DFT results

According to r²SCAN on r²SCAN+rVV10 geometries, a C atom (in C9H24N3Zr; bonded to 2 H, N and C; one of 3 alike) of the adsorbed product of the step O-H* + Zr(NEtMe)4 → O-Zr(NEtMe)3* + HNEtMe on (101)-oriented α-cristobalite SiO2 with a single-silanol surface concentration of 4.9 × 10¹⁴ cm⁻² (coverage 0.61 per nm²) (remark: the product may have lower forms) has an atoms-in-molecules (AIM) charge on C in the ground state of 0.41 e, a final-state partial charge on C from Bader analysis, including the charge of the core hole of -0.73 e, a Bader electrons gained by the adsorbate upon core-hole creation (overestimates the charge transfer) of 0.08 and a range of initial-state C 1s core-level shifts among like atoms (max − min) of 0.24 eV.